{"formula": "Ni5Pt2Co2", "sg": "C2/m", "xc": "PET-OMat-S (machine-learned potential)", "VRH shear modulus G [GPa]": 90.40, "polycrystalline Young's modulus (Hill) [GPa]": 233.3, "Poisson's ratio from the Hill-averaged bulk and shear moduli": 0.290, "longitudinal acoustic velocity (polycrystalline average) [km/s]": 4.979, "v_t (polycrystal) [km/s]": 2.706, "θ_D from elastic constants [K]": 392.8}
{"formula": "Ni2PdIrSi2", "sg": "P4mm", "xc": "SevenNet-l3i5 (machine-learned potential)", "VRH shear modulus G [GPa]": 57.43, "polycrystalline Young's modulus (Hill) [GPa]": 160.1, "second-order elastic constant C11 [GPa]": 307.0, "second-order elastic constant C12 [GPa]": 233.6, "second-order elastic constant C13 [GPa]": 198.8, "second-order elastic constant C33 [GPa]": 383.4}
{"formula": "HgCdZnS3", "sg": "Cc", "xc": "Stillinger-Weber (force field)", "VRH shear modulus G [GPa]": 28.02, "polycrystalline Young's modulus (Hill) [GPa]": 73.88, "highest zone-center phonon frequency of the computed cell [cm-1]": 440.8, "energy relative to the composition-weighted average of Cd2HgS3 and Zn2HgS3 in their Cmc21 forms [meV/atom]": 4.341, "Poisson's ratio from the Hill-averaged bulk and shear moduli": 0.318, "longitudinal acoustic velocity (polycrystalline average) [km/s]": 4.303}
{"formula": "Ta2Ti4SnPb", "sg": "C2", "xc": "SevenNet-0 (machine-learned potential)", "VRH shear modulus G [GPa]": 30.41, "polycrystalline Young's modulus (Hill) [GPa]": 84.32, "highest zone-center phonon frequency of the computed cell [cm-1]": 189.9, "energy relative to the composition-weighted average of Ti6SnPb and Ta6SnPb in their F4132 forms [meV/atom]": 11.60, "Poisson's ratio from the Hill-averaged bulk and shear moduli": 0.386, "longitudinal acoustic velocity (polycrystalline average) [km/s]": 4.086}
{"formula": "Ga5SbAs2Se3", "sg": "Pmm2", "xc": "HSE06", "VRH shear modulus G [GPa]": 27.03, "polycrystalline Young's modulus (Hill) [GPa]": 67.77, "energy relative to the composition-weighted average of Ga5As3Se3 and Ga5Sb3Se3 in their Pmm2 forms [meV/atom]": 10.42, "Poisson's ratio from the Hill-averaged bulk and shear moduli": 0.254, "longitudinal acoustic velocity (polycrystalline average) [km/s]": 4.011, "v_t (polycrystal) [km/s]": 2.305}
{"formula": "MgCaNa2Br6", "sg": "R3", "xc": "PET-MAD-S 1.6 (machine-learned potential)", "VRH shear modulus G [GPa]": 11.59, "polycrystalline Young's modulus (Hill) [GPa]": 30.14, "second-order elastic constant C11 [GPa]": 38.50, "second-order elastic constant C12 [GPa]": 16.17, "second-order elastic constant C13 [GPa]": 19.43, "second-order elastic constant C33 [GPa]": 38.77}
{"formula": "NiYF5", "sg": "C2/c", "xc": "PBEsol", "remark": "not the ground state", "VRH shear modulus G [GPa]": 37.51, "polycrystalline Young's modulus (Hill) [GPa]": 100.1, "max. atomic spin moment m_s [μB]": 1.690, "Poisson's ratio from the Hill-averaged bulk and shear moduli": 0.334, "longitudinal acoustic velocity (polycrystalline average) [km/s]": 6.063, "v_t (polycrystal) [km/s]": 3.027}
{"formula": "RbK2P", "sg": "Fm-3m", "xc": "PBEsol", "VRH shear modulus G [GPa]": 9.06, "polycrystalline Young's modulus (Hill) [GPa]": 23.03, "second-order elastic constant C11 [GPa]": 23.25, "second-order elastic constant C12 [GPa]": 13.54, "second-order elastic constant C44 [GPa]": 13.73}
{"formula": "NiAuSb", "sg": "F-43m", "xc": "MACE-MPA-0 (machine-learned potential)", "VRH shear modulus G [GPa]": 13.22, "polycrystalline Young's modulus (Hill) [GPa]": 37.97, "second-order elastic constant C11 [GPa]": 128.8, "second-order elastic constant C12 [GPa]": 82.88, "second-order elastic constant C44 [GPa]": 8.98, "Poisson's ratio from the Hill-averaged bulk and shear moduli": 0.436}
{"formula": "Al5AsP3Sb", "sg": "Cm", "xc": "MACE-MPA-0 (machine-learned potential)", "VRH shear modulus G [GPa]": 39.17, "polycrystalline Young's modulus (Hill) [GPa]": 101.7, "highest zone-center phonon frequency of the computed cell [cm-1]": 428.6, "energy relative to the composition-weighted average of Al5As4Sb and Al5P4Sb in their Imm2 forms [meV/atom]": 2.318, "Poisson's ratio from the Hill-averaged bulk and shear moduli": 0.298, "Vickers hardness H_V from an empirical formula [GPa]": 5.914}
{"formula": "Zn2MgHgTe4", "sg": "Pm", "xc": "PET-OMat-S (machine-learned potential)", "VRH shear modulus G [GPa]": 16.82, "polycrystalline Young's modulus (Hill) [GPa]": 43.87, "highest zone-center phonon frequency of the computed cell [cm-1]": 247.4, "energy relative to the composition-weighted average of HgZn3Te4 and HgMg3Te4 in their Pmm2 forms [meV/atom]": 4.586, "Poisson's ratio from the Hill-averaged bulk and shear moduli": 0.304, "longitudinal acoustic velocity (polycrystalline average) [km/s]": 3.285}
{"formula": "GaAlIn2ScN5", "sg": "Cm", "xc": "PBEsol", "VRH shear modulus G [GPa]": 62.64, "polycrystalline Young's modulus (Hill) [GPa]": 165.9, "highest zone-center phonon frequency of the computed cell [cm-1]": 681.0, "energy relative to the composition-weighted average of ScIn2Ga2N5 and ScIn2Al2N5 in their Cm forms [meV/atom]": 0.440, "Poisson's ratio from the Hill-averaged bulk and shear moduli": 0.324, "longitudinal acoustic velocity (polycrystalline average) [km/s]": 6.596}
{"formula": "GaSc6N7", "sg": "I4/mmm", "xc": "PBEsol", "VRH shear modulus G [GPa]": 156.8, "polycrystalline Young's modulus (Hill) [GPa]": 377.3, "second-order elastic constant C11 [GPa]": 428.0, "second-order elastic constant C12 [GPa]": 84.80, "second-order elastic constant C13 [GPa]": 119.6}
{"formula": "Pd4Zr6TiHf", "sg": "I4mm", "xc": "PET-OMAD-S (machine-learned potential)", "VRH shear modulus G [GPa]": 34.16, "polycrystalline Young's modulus (Hill) [GPa]": 93.93, "highest zone-center phonon frequency of the computed cell [cm-1]": 228.7, "energy relative to the composition-weighted average of HfZr3Pd2 and TiZr3Pd2 in their P4mm forms [meV/atom]": 5.132, "Poisson's ratio from the Hill-averaged bulk and shear moduli": 0.375, "longitudinal acoustic velocity (polycrystalline average) [km/s]": 4.407}
{"formula": "PdLiRbF6", "sg": "P312", "xc": "PET-MAD-S 1.6 (machine-learned potential)", "VRH shear modulus G [GPa]": 13.56, "polycrystalline Young's modulus (Hill) [GPa]": 35.17, "second-order elastic constant C11 [GPa]": 46.83, "second-order elastic constant C12 [GPa]": 18.41, "second-order elastic constant C13 [GPa]": 19.07, "second-order elastic constant C33 [GPa]": 52.70}
{"formula": "InAlGa2TeSeS2", "sg": "Cm", "xc": "PET-OMat-S+D3(BJ) (machine-learned potential)", "VRH shear modulus G [GPa]": 18.44, "polycrystalline Young's modulus (Hill) [GPa]": 46.00, "highest zone-center phonon frequency of the computed cell [cm-1]": 405.3, "energy relative to the composition-weighted average of Ga2AlInSe2S2 and Ga2AlInTe2S2 in their P3m1 forms [meV/atom]": 1.209, "Poisson's ratio from the Hill-averaged bulk and shear moduli": 0.247}
{"formula": "Sn2NiRuTa2", "sg": "I-42d", "xc": "MACE-MPA-0 (machine-learned potential)", "VRH shear modulus G [GPa]": 56.47, "polycrystalline Young's modulus (Hill) [GPa]": 153.7, "second-order elastic constant C11 [GPa]": 275.9, "second-order elastic constant C12 [GPa]": 145.3, "second-order elastic constant C13 [GPa]": 136.2, "second-order elastic constant C33 [GPa]": 272.4}
{"formula": "Ga5AuTe8", "sg": "P-42m", "xc": "PET-OMat-S (machine-learned potential)", "VRH shear modulus G [GPa]": 15.56, "polycrystalline Young's modulus (Hill) [GPa]": 39.29, "second-order elastic constant C11 [GPa]": 41.07, "second-order elastic constant C12 [GPa]": 23.24, "second-order elastic constant C13 [GPa]": 18.97, "second-order elastic constant C33 [GPa]": 43.95}
{"formula": "GaCrTaC", "sg": "P-3m1", "xc": "PET-OMat-S (machine-learned potential)", "VRH shear modulus G [GPa]": 106.6, "polycrystalline Young's modulus (Hill) [GPa]": 263.2, "second-order elastic constant C11 [GPa]": 288.7, "second-order elastic constant C12 [GPa]": 93.64, "second-order elastic constant C13 [GPa]": 109.6, "second-order elastic constant C33 [GPa]": 282.9}
{"formula": "Pt4Rb2SeS5", "sg": "Cm", "xc": "PET-OMat-S+D3(BJ) (machine-learned potential)", "VRH shear modulus G [GPa]": 16.70, "polycrystalline Young's modulus (Hill) [GPa]": 42.76, "highest zone-center phonon frequency of the computed cell [cm-1]": 344.4, "energy relative to the composition-weighted average of RbPt2Se3 and RbPt2S3 in their R-3m forms [meV/atom]": 2.321, "Poisson's ratio from the Hill-averaged bulk and shear moduli": 0.280, "longitudinal acoustic velocity (polycrystalline average) [km/s]": 2.821}
{"formula": "AgY4Cd2Mg", "sg": "I4mm", "xc": "PET-MAD-S 1.6 (machine-learned potential)", "VRH shear modulus G [GPa]": 27.82, "polycrystalline Young's modulus (Hill) [GPa]": 71.44, "highest zone-center phonon frequency of the computed cell [cm-1]": 225.7, "energy relative to the composition-weighted average of Mg3Y4Ag and Cd3Y4Ag in their P4/mmm forms [meV/atom]": 2.012, "Poisson's ratio from the Hill-averaged bulk and shear moduli": 0.284, "longitudinal acoustic velocity (polycrystalline average) [km/s]": 4.009}
{"formula": "HgMgSe2", "sg": "Pmn21", "xc": "PET-OMAD-S (machine-learned potential)", "VRH shear modulus G [GPa]": 13.02, "polycrystalline Young's modulus (Hill) [GPa]": 35.78, "Poisson's ratio from the Hill-averaged bulk and shear moduli": 0.374, "longitudinal acoustic velocity (polycrystalline average) [km/s]": 3.337, "v_t (polycrystal) [km/s]": 1.499, "θ_D from elastic constants [K]": 166.9}
{"formula": "ZnCd3O4", "sg": "Cmmm", "xc": "PBEsol", "VRH shear modulus G [GPa]": 45.57, "polycrystalline Young's modulus (Hill) [GPa]": 123.0, "Poisson's ratio from the Hill-averaged bulk and shear moduli": 0.350, "longitudinal acoustic velocity (polycrystalline average) [km/s]": 5.001, "v_t (polycrystal) [km/s]": 2.404, "θ_D from elastic constants [K]": 348.7}
{"formula": "Al2Cu2S3Te", "sg": "C2", "xc": "PET-MAD-S 1.6 (machine-learned potential)", "VRH shear modulus G [GPa]": 30.93, "polycrystalline Young's modulus (Hill) [GPa]": 81.24, "Poisson's ratio from the Hill-averaged bulk and shear moduli": 0.313, "longitudinal acoustic velocity (polycrystalline average) [km/s]": 5.245, "v_t (polycrystal) [km/s]": 2.735, "θ_D from elastic constants [K]": 333.9}